Calculated properties

According to HSE06 ΔSCF on r2SCAN+rVV10 geometries, a surface In atom (bonded to 3 P, and to Cl of the adsorbate; 0.2 Å below the adsorbate-free surface's top heavy atom) beside reacted SiH2Cl2 (split into ClH2Si (on P) and Cl (on In)) on pristine InP (110) facet (coverage 0.68 × 10¹⁴ cm⁻²) (remark: its lab check passed, but had no case like this; its calibration, in a metal, may not carry over; other products may be lower) has an In 3d5/2 binding energy (referenced to the vacuum level of the adsorbate-free surface, calibrated to one measured line) of 449.27 eV.